{"formula": "low-density non-crystalline InGaZnO4 (mass density 4.75 g/cm³)", "case": "Ga atom (neighbours O at 1.80, 1.86 and 1.97 Å; H at 1.56 Å; nearest metal Zn at 2.78 Å; 1.56 Å from the defect) at interstitial H (charge -1; as H on metal; nearest metals Ga at 1.6 Å, Zn at 2.4 Å, Ga at 3.3 Å, Zn at 3.4 Å and Zn at 3.5 Å)", "xc": "r2SCAN", "remark": "such values missed their lab check; a learned potential made the glass; usually not the lowest form at this charge", "⁷¹Ga quadrupole coupling constant (C_Q) [MHz]": 28.6, "asymmetry parameter η of the electric field gradient tensor": 0.54}